Simulation summary

r2SCAN + T-matrix and Boltzmann transport run on diamond-cubic Ge (Fd-3m), interstitial Ni, neutral, 1e20 defects/cm³ (remark: this method missed its lab check; rough, as an atom is too loosely held to be harmonic) finished: average phonon-defect relaxation rate 1/τ at 0.5 THz, force-constant change only = 0.0069 ns⁻¹, average phonon-defect relaxation rate 1/τ at 1 THz, force-constant change only = 0.13 ns⁻¹, average phonon-defect relaxation rate 1/τ at 1.5 THz, force-constant change only = 1.5 ns⁻¹, average phonon-defect relaxation rate 1/τ at 2 THz, force-constant change only = 31 ns⁻¹, average phonon-defect relaxation rate 1/τ at 3 THz, force-constant change only = 49 ns⁻¹, average phonon-defect relaxation rate 1/τ at 4 THz, force-constant change only = 12 ns⁻¹
DFT-r2SCAN run on reduced-density amorphous InGaZnO4 (ρ = 5.24 g cm⁻³), Ga atom (bonded to 4 O at 1.82 to 1.90 Å), pristine structure from quench run 7 (remark: such values missed their lab check; a learned potential made the glass) finished: C_Q (e²qQ/h) of ⁷¹Ga = 20.0 MHz, quadrupolar asymmetry parameter ηQ = 0.66
r2SCAN+rVV10 run on unsupported 6-cation-layer slab model of the rutile (P42/mnm) SnO2 (100) surface, biaxially strained by +2%, no adsorbates (remark: the same calculation in HSE06 missed its lab check; the k-mesh can miss a band edge) finished: ionization energy from the bulk VBM averaged over both surfaces = 8.33 eV
DFT-HSE06 run on Si, magnesium at a substitutional site, charge +1, spin 3/2, about Td symmetry, nucleus: Mg with 4 Si at 2.59 to 2.62 Å, part of the defect and with the most spin (remark: the isotropic part lacks core polarization) finished: magnesium-25 hyperfine interaction along the principal axis of weakest coupling = 5.49 MHz, ²⁵Mg HFC principal component Aii (middle in magnitude) = 5.49 MHz, principal value of A(²⁵Mg) with the greatest magnitude = 5.49 MHz
HSE06 on r2SCAN+rVV10 geometries run on cubic zinc-blende GaN with 4.17% of the cations substituted by Ca and 4.17% by Hf, unstressed, disorder represented by a single Ga44Ca2Hf2N48 quasirandom cell (remark: this method missed its lab check) finished: calculated band-gap energy (counting any defect levels) = 2.54 eV
rev-vdW-DF2//r2SCAN+rVV10 run on Si0.5Ge0.5(100) 2×1 with a single H bonded to each dimer atom, etch step (*Ge)2(*SiH)GeH + HCl(g) → (*Ge)2(*SiH)GeCl + H2(g) (HCl replacing H), surface area of 1.22 nm² per cell (remark: r2SCAN+rVV10 missed its lab check on barriers; one random arrangement of the alloy) finished: intrinsic barrier from the adsorbed state = 1.03 eV, energy of the TS referenced to the separated reactants = 0.85 eV, reverse activation barrier relative to the adsorbed products = 1.63 eV, maximum energy climb along the path through desorption, from any state to a later one = 1.03 eV
DFT-PBEsol run on BaZrO3 in its perovskite form, (001) film at +3% biaxial strain, space group Ima2 (remark: not checked against measurements) finished: lowest Γ-point optical phonon frequency (20-atom cell, no LO-TO splitting) = 31 cm-1, highest zone-centre optical phonon frequency in the 20-atom cell without LO-TO splitting = 758 cm-1
r2SCAN+rVV10 run on bare rutile GeO2(110) (remark: a thin slab's edges, which may be those of its other face) finished: EV relative to E_vac = -8.26 eV, E_CBM (vs. vacuum) = -5.97 eV
HSE06 (partly with r2SCAN force constants) + T-matrix and Boltzmann transport run on cubic BAs (F-43m), interstitial P, charge -1, no free-carrier scattering, 1e20 defects/cm³, 300 K, relaxation-time approximation (remark: the same calculation in r2SCAN missed its lab check on dopants that give free carriers; from a small supercell, whose images affect the defect strongly) finished: phonon frequency at 50% cumulative lattice thermal conductivity = 2.0 THz, phonon mean-free-path threshold below which 50% of heat conduction occurs = 810 nm
rev-vdW-DF2//r2SCAN+rVV10 run on ruthenium (0001) surface with an ordered (2×2) oxygen adlayer in hcp hollows at 1/4 monolayer coverage, reaction H2 → H* + H* (on the surface's metal atoms), A = 1.01 nm² per cell (remark: not checked against measurements) finished: reaction energy with the products still adsorbed and the surface annealed, referenced to the separated reactants = -0.68 eV
DFT-r2SCAN run on amorphous In-Ga-Zn oxide (In:Ga:Zn = 10:1:1), O atom (bonded to 3 In and 1 Zn; 3.56 Å from the defect) at an O vacancy (charge 0; the missing O was bonded to 3 In; nearest metals In at 2.0 Å, In at 2.1 Å, In at 2.3 Å, In at 2.9 Å and Zn at 3.2 Å) (remark: such values missed their lab check; a learned potential made the glass; it may ionize in a larger cell) finished: ¹⁷O quadrupole coupling constant (C_Q) = -2.78 MHz, quadrupolar asymmetry parameter ηQ = 0.58
rev-vdW-DF2 run on α-B2O3 (P3121) (remark: not checked against measurements; has imaginary modes) finished: enthalpy of formation at 298 K from α-boron and O2 gas at 1 bar (harmonic approximation) = -2.445 eV per atom
optB86b-vdW run on an antiparallel bilayer of HfSe2 midway between AbC AcB and AbC BaC stacking, under a vertical pressure of 4 GPa, sites lettered from the bottom, anions in capitals (remark: not checked against measurements; sensitive to the choice of valence shells) finished: enthalpy relative to the AbC AcB stacking configuration = 36.84 meV per unit cell, vertical separation between the closest atomic planes of neighboring layers = 2.826 Å
DFT-HSE06 run on near-interface O vacancy at Al2O3 on cation-terminated In0.5Ga0.5As(001), 0.0 Å into the amorphous Al2O3 from interface 2, the lower cation-terminated (001) face of In0.5Ga0.5As against Al2O3, at a site bonded to 1 Al + 1 Ga + 1 In, Fermi level at the VBM of In0.5Ga0.5As, against O2 molecules (remark: one site in one model; not converged with the cell's size; not checked against measurements) finished: defect formation energy E_f for q = 0 = 3.09 eV
B2GP-PLYP-D3(BJ)//ωB97X-D3(BJ) run on gas-phase dissociative ionization e⁻ + MoCl3(OMe) → MoCl3 + OCH3⁺ (rearranged) + 2 e⁻ (remark: not checked against measurements) finished: reaction threshold energy from thermochemistry at 0 K = 10.61 eV
HSE06 ΔSCF on r2SCAN+rVV10 geometries run on hydroxylated monoclinic ZrO2(-111) surface (4.5 bridging OH/nm²), C atom (bonded to 3 H and C; one of 2 alike) of intact adsorbed iPrOH, adsorbed at an areal density of 0.75/nm² (remark: its lab check passed, but had no case like this; a bond of the surface opens) finished: C 1s core ionization energy (relative to the vacuum level of the surface with no adsorbate, calibrated using one experimental peak) = 289.87 eV